F/W(110) with 7.1 F atoms nm⁻² adsorbed on the originally clean surface, 0.85 nm² surface cell; r²SCAN+rVV10 (remark: from a provisional projection); mean ICOHP of the intact W–W back bonds before modification, for surface W bonded to 1 F of the added atoms -2.60 eV; avg. ICOHP (W–W back bonds, intact), after modification, surface W bound to 1 added F -2.50 eV